First-principles data

| Crystal | Case | Method | Remark | O K-edge absorption onset shift relative to the same atom without the defect [eV] | Defect-induced shift of the same atom's O K-edge absorption centroid [eV] |
|---|---|---|---|---|---|
| amorphous mixed oxide of indium, gallium and zinc in the atomic proportions 2:2:1 | O atom (of a hydroxyl; neighbours Ga at 1.91 Å (which has 5 O), Zn at 2.08 Å (5 O); H at 0.971 Å; 0.97 Å from the defect) at interstitial H (charge +1; as a hydroxyl; nearest metals Ga at 2.4 Å, Zn at 2.5 Å, Ga at 2.5 Å, Ga at 2.8 Å and In at 2.9 Å) | r2SCAN with half a core hole | such values missed their lab check; a learned potential made the glass; includes a lasting rearrangement of the glass | 2.91 | 1.27 |